Crystal & Space group & Functional & Average volume per atom [A^3/atom] \\
\hline
Ag2H2F5 & Immm & DFT-PBEsol & 13 \\
cubic HLaO & F-43m & r²SCAN+rVV10 & 15 \\